the reaction AlHCl2* → AlCl2* + H* on Al/Ru-terminated RuAl(110)
functional: r²SCAN+rVV10//rev-vdW-DF2
remark: the same calculation in rev-vdW-DF2 missed its lab check; the slab's lower magnetic state isn't used; the top lies below the separated reactants or products
activation barrier from the adsorbed reactant: 0.04 eV
energy of the transition state relative to the gas-phase reactant: -3.26 eV

sub-surface interstitial oxygen below tetragonal MoSi2(110) with Mo/Si termination, least tightly bound of 5 adsorbed O per cell (9.3 per nm²), incorporated at its most favorable site 2.15 to 4.3 Å into the slab, with the others kept on the surface
functional: rev-vdW-DF2
height of O above the clean surface's top atoms: -2.38 Å
distance from O to the nearest Si: 1.68 Å
distance from O to the nearest other O of the layer: 3.97 Å
Bader charge of O: -1.56 e

F-43m AlSb host with beryllium incorporated at 3.12% of the aluminum lattice positions (5.4×10²⁰ cm⁻³), non-SOC calculation, ordered array of charge-neutral dopants, undoped r2SCAN+rVV10 cell parameters
functional: LAK on r²SCAN geometries
remark: the same calculation in HSE06 missed its lab check
optical effective mass (undoped host with as many holes in rigid bands): 0.421 m_e
unscreened plasma energy (undoped host with as many holes in rigid bands): 1.32 eV

C (space group No. 227), substitutional Al solute on the C site at a coherent (111) twin boundary, 0 charge state, its own carrier present, heavy-doping regime
functional: PBEsol on r²SCAN geometries
remark: not checked against measurements
segregation energy (on the site nearest the fault plane, negative if bound): -0.287 eV
segregation energy (on the lowest site near the fault, negative if bound): -0.343 eV

monoclinic Ga2O3, gallium-site beryllium paired with gallium-site tin (BeGa–SnGa), charge +1, spin 1/2, on the Ga site with 4 O at a mean 1.84 Å and the Ga site with 6 O at a mean 2.00 Å, about Cs symmetry, nucleus: Be with 3 O at 1.59 to 1.67 Å, part of the defect, 1.95 Å from the atom with the most spin
functional: HSE06
isotropic ⁹Be hyperfine coupling a: 2.33 MHz
axial ⁹Be hyperfine coupling b (A∥ = a + 2b): -1.07 MHz
quadrupole coupling eQVzz/h of ⁹Be: 1.24 MHz
field-gradient asymmetry η: 0.44
net spin on the atom (in its Voronoi cell): -0.006 electrons
net s spin on the atom (in its PAW sphere): -0.002 electrons

gas-phase ReCl5 + SiH2I2 ligand-exchange product complex before dissociation into ReCl4I and SiH2ClI, multiplicity = 3
functional: ωB97X-D3(BJ)
entropy at 298 K and 1 bar relative to the separated reactants: -146.6 J/(mol K)
total Hirshfeld charge on the first reactant's atoms: -0.18 e
net spin population on the first reactant's atoms: 1.99

InGaZnO4 (space group P2/m), W on In's site next to interstitial F, Ga and Zn ordered in rows, charge +1, spin 1/2, on the In site with 6 O at a mean 2.19 Å, about Cs symmetry, nucleus: W with 6 O at 1.74 to 2.08 Å, part of the defect and with the most spin
functional: HSE06
remark: sensitive to the k-mesh
net spin on the atom (in its Voronoi cell): 0.770 electrons
net s spin on the atom (in its PAW sphere): 0.057 electrons
net p spin on the atom (in its PAW sphere): 0.002 electrons
net d spin on the atom (in its PAW sphere): 0.750 electrons
net f spin on the atom (in its PAW sphere): 0.001 electrons

amorphous oxide with a metal composition of In:Ga:Zn = 5:1:3, Ga atom (bonded to 5 O at 1.82 to 2.25 Å), no defects, quench #6
functional: r²SCAN
remark: such values missed their lab check; a learned potential made the glass; the sign means little, as η is near 1
quadrupole coupling C_Q of ⁷¹Ga: -18.6 MHz
field-gradient asymmetry η: 0.98